1. Cu2 Ge1 La2 Sn1(112̄0) slab in P6̄m2, 4.4 Å film: DFT (PBEsol) (remark: doubtful) near-Fermi-level density of states (DOS, window half-width ≈ 0.2 eV) 0.368 states/eV per atom
2. Co2 Ni4 Pd1 in R3̄m: DFT (PBEsol) near-Fermi-level density of states (DOS, window half-width ≈ 0.2 eV) 1.290 states/eV per atom, near-EF spin polarization -73.58 %, G_Hill 107.9 GPa, E_Hill 279.1 GPa, c11 400.5 GPa, c12 157.2 GPa
3. Ni3 Pd1(110) slab in P4/mmm, 7.3 Å film: mBEEF near-Fermi-level density of states (DOS, window half-width ≈ 0.2 eV) 1.056 states/eV per atom, near-EF spin polarization -73.89 %, largest single-site spin moment (m_max) 0.925 μB
4. Cu3 Ni1 Pt2 in C2/m: DFT-LDA near-Fermi-level density of states (DOS, window half-width ≈ 0.2 eV) 0.597 states/eV per atom